When InP [F-43m] (in uniaxial strain normal to (110), lateral lattice held) is calculated with RPBE, the true tensile stress at 1.2% strain is 1.17 GPa, the true tensile stress at 3% strain is 2.79 GPa, the true tensile stress at 6% strain is 5.13 GPa, the true tensile stress at 9% strain is 7.00 GPa, the true tensile stress at 12% strain is 8.43 GPa and the true tensile stress at 15% strain is 9.44 GPa.
When an ordered alloy formed by replacing 1 out of every 8 Si atoms with As in Si [Fd3̄m] (cell formula Si₇As, SG P4̄3m, charge 0, tensile axis [111], other σ_ij = 0) is calculated with PBEsol, the true tensile stress at 15% strain is 13.8 GPa, the true tensile stress at 17.5% strain is 14.5 GPa, the true tensile stress at 20% strain is 15.0 GPa, the true tensile stress at 22.5% strain is 15.0 GPa and the true tensile stress at 25% strain is 14.7 GPa.
We ran r2SCAN on an ordered alloy formed by replacing 1 out of every 8 Al atoms with C in AlN [P6₃mc] (WZ structure, P3m1 Al₇CN₈ cell, charge state q = 0, tension ∥ [0001], other σ_ij = 0) (remark: run without spin, though a magnetic state lies lower at the highest stress) and found that its true tensile stress at 1% strain is 3.11 GPa, its true tensile stress at 2.5% strain is 7.98 GPa, its true tensile stress at 5% strain is 16.2 GPa, its true tensile stress at 6.2% strain is 20.0 GPa, its true tensile stress at 7.5% strain is 23.5 GPa and its true tensile stress at 8.1% strain is 24.9 GPa.